Simulation summary

## SrCsPS4 (P21/m)
r2SCAN+rVV10 results
occupation n_5p per Cs atom: 6.0
occupied Cs 5p band center relative to the valence band maximum: -7.49 eV
occupation n_3p per P atom: 2.8
occupation n_3p per S atom: 4.9
occupied S 3p band center relative to the valence band maximum: -1.93 eV

## NH4AgWS4 (I-4)
r2SCAN+rVV10 results
occupation n_1s per H atom: 0.4
occupied H 1s band center relative to the valence band maximum: -9.21 eV
occupation n_3p per S atom: 4.6
occupied S 3p band center relative to the valence band maximum: -2.42 eV

## V6O7F5 (P1)
r2SCAN+U results
occupation n_3d per V atom: 3.1
occupied V 3d band center relative to the valence band maximum: -2.95 eV
occupation n_2p per O atom: 4.9
occupied O 2p band center relative to the valence band maximum: -4.53 eV
occupation n_2p per F atom: 5.6
occupied F 2p band center relative to the valence band maximum: -6.93 eV

## CoLa2P (Amm2)
DFT (r2SCAN) results
occupation n_5d per La atom: 2.2
barycentre of the filled part of the La 5d band referenced to the Fermi energy: -2.12 eV
occupation n_4f per La atom: 0.2
barycentre of the filled part of the La 4f band referenced to the Fermi energy: -1.65 eV
occupation n_3d per Co atom: 7.8
barycentre of the filled part of the Co 3d band referenced to the Fermi energy: -2.08 eV

## ZnPd2Mg8 (Cm)
DFT (r2SCAN) results
occupation n_4d per Pd atom: 9.7
barycentre of the filled part of the Pd 4d band referenced to the Fermi energy: -3.25 eV
occupation n_3d per Zn atom: 10
barycentre of the filled part of the Zn 3d band referenced to the Fermi energy: -7.54 eV

## RbNa2ScBr6 (R3)
r2SCAN+rVV10 results
occupation n_4p per Rb atom: 6.0
occupied Rb 4p band center relative to the valence band maximum: -8.97 eV
occupation n_3d per Sc atom: 1.5
occupation n_4p per Br atom: 5.6
occupied Br 4p band center relative to the valence band maximum: -1.07 eV

## Ni3Ca2P4 (P-4m2)
DFT (r2SCAN) results
occupation n_3d per Ni atom: 8.9
barycentre of the filled part of the Ni 3d band referenced to the Fermi energy: -2.27 eV
occupation n_3p per P atom: 4.0
barycentre of the filled part of the P 3p band referenced to the Fermi energy: -4.15 eV

## Lu2GeO5 (P21/c)
DFT (r2SCAN) results
occupation n_5d per Lu atom: 1.2
occupied Lu 5d band center relative to the valence band maximum: -2.62 eV
occupation n_4f per Lu atom: 14
occupied Lu 4f band center relative to the valence band maximum: -1.52 eV
occupation n_4s per Ge atom: 0.5
occupied Ge 4s band center relative to the valence band maximum: -6.75 eV